{"compound": "3R delafossite YCuO2", "system": "+1% [11-20] uniaxial strain", "method": "r²SCAN", "remark": "without LO-TO splitting", "highest-frequency Γ mode without LO–TO splitting [cm-1]": 678}
{"compound": "Ba2LaTaO6", "space_group": "R-3", "system": "+1.2% biaxial strain in the (10-10) plane", "method": "GGA-PBEsol", "total energy per atom referenced to zero strain [meV/atom]": 0.841, "mean biaxial stress (tension positive) [GPa]": 1.695}
{"compound": "MgHf2Ir3 intermetallic", "space_group": "P4/mmm, tetragonal", "system": "in the MgNb2Ir3 lattice", "method": "r²SCAN+D3(BJ)-ATM", "N(E) within ~0.2 eV of E_F [states/eV per atom]": 0.441}
{"compound": "Ti4CuGa intermetallic", "space_group": "I422, tetragonal", "method": "GGA-PBEsol", "volume [Å3/atom]": 15.6}